DFT results

Sn5Cu3O8 (P4mm, no. 99)
functional: LDA
remark: doubtful: it includes the strain energy of another functional's geometry
formation energy from the elements: -1.16 eV/atom

Al3PN4 (P3m1)
functional: PET-MAD-S 1.6 (machine-learned potential)
formation energy from the elements: -0.94 eV/atom

HfVSe4 (P21/c, no. 14)
functional: r²SCAN
remark: doubtful: it includes the strain energy of another functional's geometry
formation energy from the elements: -1.02 eV/atom

HfTi3Si4 (P21/m, no. 11), ordered, space group P21/m, 40% unlike pairs
functional: r²SCAN
formation energy from the elements: -0.80 eV/atom

BiSbS4 (P-6m2, no. 187)
functional: r²SCAN
remark: doubtful: it includes the strain energy of another functional's geometry
formation energy from the elements: 0.10 eV/atom

ScLuO3 (R3, no. 146)
functional: MACE-MPA-0 (machine-learned potential)
formation energy from the elements: -3.75 eV/atom

SbInSe2Te (R3m, no. 160)
functional: r²SCAN
remark: doubtful: it includes the strain energy of another functional's geometry
formation energy from the elements: -0.34 eV/atom

Pb8Se7Te (C2/m)
functional: PET-OMAD-S (machine-learned potential)
formation energy from the elements: -0.51 eV/atom

HfReS2Se2 (P3m1, no. 156)
functional: PBE+D3(BJ)
formation energy from the elements: -0.76 eV/atom

Mn2FeNi9 (P4/mmm, no. 123)
functional: WC
remark: doubtful: it includes the strain energy of another functional's geometry
formation energy from the elements: -0.10 eV/atom

SrCaSn2O6 (I-42m)
functional: LAK
remark: doubtful: it includes the strain energy of another functional's geometry
formation energy from the elements: -2.53 eV/atom

Ag4SnSe2S2 (P-421m)
functional: SevenNet-0 (machine-learned potential)
formation energy from the elements: -0.10 eV/atom